First-principles data

Neutral interstitial Li (Li_{i}) in ordered In0.75Al0.25N (Pmm2) (32 atoms per supercell, pure elements as reference) was studied in DFT-r2SCAN (remark: doubtful), where its ΔEf equals 0.03 eV.
Within DFT-r2SCAN, a neutral Co-on-vanadium antisite defect (Co_{V}) in CoFeVTi (F-43m) (32 atoms per supercell, pure elements as reference) (remark: doubtful) is found to have a ΔEf of 0.28 eV.
A Pb substitutional on Al (Pb_{Al}) (next to 1 N) in Al2In3N4As (Cm) (1/6 substitution) was studied in DFT-r2SCAN, where its unit-cell edge length a equals 6.150 Å, its b-axis lattice constant equals 3.551 Å, its length of lattice vector c equals 14.92 Å, its mean dopant–nearest-neighbour distance equals 2.222 Å and its volume change per atom equals 3.124 %.
Within DFT-HSE06, C substituting for Si in Cu2ZnSiSe4 (Pmn21) (1 in 4) (remark: doubtful: it includes the strain energy of another functional's geometry) is found to have a substitution energy E_sub of 4.31 eV.
A neutral Co-on-Ta antisite in TiTaCo2Al4 (Pmm2) (32-atom cell) was studied in DFT-r2SCAN, where its mean radial displacement of the defect's first coordination shell (positive outward) equals -0.060 Å and its displacement d_max of the most displaced host atom equals 0.165 Å.
Within DFT-HSE06, InNb4C2Se (P-6m2) is found to have a density of states N(E) averaged over approximately EF ± 0.4 eV of 0.335 states/eV per atom.
Within r²SCAN+D3(BJ), SiTeS (C2) is found to have an average volume per atom of 30.4 Å3/atom.
A 2D sheet of HfSbS4 (C2/m) (layer number N = 1) was studied in rev-vdW-DF2 (remark: doubtful: it includes the strain energy of another functional's geometry), where its ΔEf equals -0.89 eV per atom.
A Re substitutional on Pd (Re_{Pd}) (site 1 of 2) in D022 Pd3Nb (I4/mmm) (1/27 substitution) was studied in DFT-PBEsol, where its density of states N(E) averaged over approximately EF ± 0.4 eV equals 0.559 states/eV per atom.
Within DFT-HSE06, a S substitutional on Se (S_{Se}) (site 1 of 3) in a sheet of ordered WSe1.5Te0.5 (8.33% S-doped) is found to have a separation of the outermost nuclei along the surface normal of 3.743 Å, an average bond length at the dopant site (3 nearest neighbors) of 2.385 Å and an areal strain based on area per atom of -0.241 %.
A neutral missing Au atom (V_{Au}) in AuHf3N (Pm-3m) (40 atoms per supercell, pure elements as reference) was studied in DFT-PBEsol, where its ΔEf equals 4.56 eV.
RuOsZr8 (P-1) was studied in DFT-r2SCAN, where its density of states N(E) averaged over approximately EF ± 0.4 eV equals 1.015 states/eV per atom, its Voigt–Reuss–Hill shear modulus equals 50.86 GPa, its isotropic Young's modulus in the Voigt–Reuss–Hill (VRH) scheme equals 132.8 GPa, its mixing energy relative to Zr4Ru and Zr4Os in the I4/m structure equals -0.923 meV per atom, its ν (Hill average) equals 0.305 and its polycrystalline longitudinal elastic wave velocity vl equals 4.717 km/s.
Within DFT-r2SCAN, a Si substitutional on Sn (Si_{Sn}) (next to 4 Ge) in ordered Sn0.5Ge0.5 (R-3m) (1/16 substitution) is found to have a density of states N(E) averaged over approximately EF ± 0.4 eV of 0.108 states/eV per atom.
A neutral missing Co atom (V_{Co}) (site 1 of 3) in AlCoNb (Amm2) (cell size N_atoms = 36) was studied in DFT-PBEsol, where its density of states N(E) averaged over approximately EF ± 0.4 eV equals 0.969 states/eV per atom.
Within HSEsol+SOC, the (010) surface plane of AuV (P21/m) (film thickness 8.2 Å) is found to have a density of states N(E) averaged over approximately EF ± 0.2 eV of 0.457 states/eV per atom.
The (11-20) surface plane of BiKSeTe (R3m) (film thickness 6.6 Å) was studied in PET-OMAD-S (machine-learned potential), where its γ_surf equals 0.46 J m-2.